Simulation summary

product complex for the gas-phase ligand-exchange reaction RhH2Cl + BH3 → RhH3 + BH2Cl, singlet state / ωB97X-D3(BJ) / Rh-Cl bond length (bond that breaks during the reaction) 2.59 Å / Mayer bond order of the Rh–Cl bond broken in the reaction 0.28 / B-H bond length (bond that breaks during the reaction) 2.05 Å / Mayer bond order of the B–H bond broken in the reaction 0.12 / Rh-H internuclear distance for the bond formed in going from reactants to products 1.51 Å / Rh–H Mayer BO (bond made in the reaction) 0.83
gas-phase ligand exchange RhCl3 + Si(CH3)3(N(CH3)2) → Rh(N(CH3)2)Cl2 + SiCl(CH3)3 / ωB97X-D3(BJ) (remark: a ground state's spin is unsure) / bond length r(Rh–Cl) (reactant 1, reacting bond) 2.16 Å / Mayer bond index for the Rh-Cl bond that reacts in the first reactant 1.09 / Rh partial charge in the first reactant (Hirshfeld scheme) 0.47 e